With r²SCAN+U+rVV10, we obtain for monoclinic ScTi₈Cl₁₈ [P2/m, #10] (remark: the magnetic order is undecided) a net moment of 0.15 μB/atom.
Calculations on α-NaAlO₂ [R3̄m, #166] with AFQMC on cohesion (against r²SCAN) yield a correction by AFQMC to the cohesive energy of 0.02 eV per atom.
With DFT (r2SCAN), we obtain for hexagonal ScZr₆In [P6̄m2, #187] an energy of formation of -0.12 eV/atom.
Calculations on monoclinic K₂CdAu₂(CN)₆ [C2/m, #12] with DFT (r2SCAN) yield an energy of formation of 0.07 eV/atom.
With r²SCAN+U, we obtain for tetragonal K₂ZnNiF₆ [P4/mmm, #123] a net moment of 0.00 μB/atom.
Calculations on orthorhombic Cs₂Ag₂ZrTe₄ [C222, #21] with DFT (r2SCAN) yield a bulk modulus of 20 GPa.
With DFT (r2SCAN), we obtain for tetragonal LaLu₃S₄ [I4/mmm, #139] a volume of 20.9 Å³/atom.
Calculations on normal spinel Mg₂TiO₄ with DD-r²SCANH yield a calculated band gap of 7.74 eV.